{"compound": "CaV2O6", "space_group": "C2/m", "method": "r2SCAN for the defects, against the other code's G0W0 band edges", "p-type pinning level above the G0W0 valence band edge [eV]": 2.31, "n-type doping limit below the G0W0 CBM [eV]": 0.73}
{"compound": "Zn2BaO3", "space_group": "Cmc21", "method": "r2SCAN for the defects, against the other code's G0W0 band edges", "p-type pinning level above the G0W0 valence band edge [eV]": 0.90, "n-type doping limit below the G0W0 CBM [eV]": 0.22}